When the complex formed by a Si vacancy defect and a substitutional Ti impurity at the Si site in 4H-SiC (space group P63mc) is calculated with HSE06 (remark: Ti_Si–v_Si(+1) can rearrange into a lower defect; Ti_Si–v_Si can rearrange into a lower defect; v_Si can rearrange into a lower defect), the binding energy (positive if they attract) (Ti_Si(0) + v_Si(0) + h⁺ → Ti_Si–v_Si(+1)) is -0.02 eV.

When B on Si's site next to Hf on Si's site in α-quartz SiO2 (space group P3221) is calculated with HSE06, the binding energy (positive if they attract) (Fermi level at mid-gap) is 0.27 eV, the binding energy (positive if they attract) (Fermi level at the conduction band's bottom) is 0.27 eV and the binding energy (positive if they attract) (between neutral defects) is 0.44 eV.

When Al on Ga's site next to N on O's site in β-Ga2O3 (space group C2/m) is calculated with HSE06, the binding energy (positive if they attract) (Fermi level at mid-gap) is -0.11 eV, the binding energy (positive if they attract) (Fermi level at the conduction band's bottom) is -0.17 eV and the binding energy (positive if they attract) (between neutral defects) is -0.11 eV.

When a vacancy of Al next to interstitial H in theta-Al2O3 (space group C2/m) is calculated with HSE06 (remark: v_Al(+2) can rearrange into a lower defect; the host may rearrange around v_Al(+2)), the binding energy (positive if they attract) (Fermi level at the valence band's top) is 0.02 eV.

We ran HSE06 on the complex formed by interstitial Cu and a substitutional In impurity at the Hf site in m-HfO2 (remark: the host may rearrange around In_Hf–Cu_i(-2)) and found that its binding energy (positive if they attract) (In_Hf(-1) + Cu_i(-1) → In_Hf–Cu_i(-2)) is 0.13 eV.

When the complex formed by a substitutional Y impurity at the Zr site and a substitutional Ta impurity at the Hf site in HfZrO4 (space group Pc) (alloy with ordered site occupancy) is calculated with r2SCAN (remark: some electrons of Ta_Hf–Y_Zr(-3) may be the host's own), the binding energy (positive if they attract) (Ta_Hf(-2) + Y_Zr(-1) → Ta_Hf–Y_Zr(-3)) is -0.04 eV.

When the complex formed by a substitutional Y impurity at the Zr site and a substitutional F impurity at the O site in monoclinic ZrO2 is calculated with PBE0, the binding energy (positive if they attract) (F_O(+1) + Y_Zr(0) → F_O–Y_Zr(+1)) is 0.23 eV, the binding energy (positive if they attract) (F_O(+1) + Y_Zr(-1) → F_O–Y_Zr(0)) is 0.44 eV and the binding energy (positive if they attract) (F_O(0) + Y_Zr(-1) → F_O–Y_Zr(-1)) is 0.34 eV.

When the complex formed by a substitutional Hf impurity at the Si site and a substitutional Al impurity at the Si site in β-Si3N4 is calculated with HSE06 (remark: some electrons of Al_Si–Hf_Si(-2) may be the host's own), the binding energy (positive if they attract) (Al_Si(-1) + Hf_Si(-1) → Al_Si–Hf_Si(-2)) is -0.53 eV.